First-principles data

Compound  System  Theory  Remark  log10 of the site-normalized backward rate constant in s⁻¹ at unit coverages, 300 °C
reaction Ru(CH3NC(CH3)NCH2)(Me-amd)(CO)2* → Ru(Me-amd)(CO)2* + CH3NC(CH3)NCH2* on Ru(0001)  Me-amd: N,N'-dimethylacetamidinate  harmonic transition-state theory on RPBE//rev-vdW-DF2  a ligand is bound by another atom than usual; the barrier may be far too high, as the path may not begin at the reactant's lowest pose; no saddle, as the path falls straight to the products  1.8
step Rh(1,5-COD)(Cp)* ⟶ Rh(cyclo[CH$_2$CH$_2$CHCHCH$_2$CHCHCH])(Cp)* + H* on the (100) surface of Rh  cod: 1,5-cyclooctadiene  harmonic transition-state theory on r²SCAN+rVV10//rev-vdW-DF2  the same calculation in rev-vdW-DF2 missed its lab check on barriers; an adsorbate's ring lies on the surface, and has nearly left its metal  -15.6